Computed values

- tetragonal Y$_2$MgIr$_2$ (space group P4/mbm): r²SCAN rigidity modulus 30 GPa, elastic modulus 82 GPa
- monoclinic K$_2$Ca$_2$IrO$_6$ (space group C2/m): r²SCAN rigidity modulus 33 GPa, elastic modulus 84 GPa
- tetragonal Ti$_4$ZnGa$_{11}$ (space group P4mm): r²SCAN rigidity modulus 75 GPa, elastic modulus 183 GPa
- hexagonal Zr$_4$GaC$_3$ (space group P6$_3$/mmc): r²SCAN rigidity modulus 125 GPa, elastic modulus 300 GPa
- rhombohedral Gd$_2$SiI$_2$ (space group R-3m): r²SCAN rigidity modulus 11 GPa, elastic modulus 28 GPa
- dimorphite (As$_4$S$_3$): r2SCAN+rVV10 rigidity modulus 7 GPa, elastic modulus 17 GPa
- monoclinic La$_5$Mo$_2$O$_{12}$ (space group C2/m): r2SCAN+rVV10 rigidity modulus 59 GPa, elastic modulus 156 GPa
- orthorhombic Cu$_2$HgSiSe$_3$S (space group Pmn2$_1$): r²SCAN rigidity modulus 27 GPa, elastic modulus 71 GPa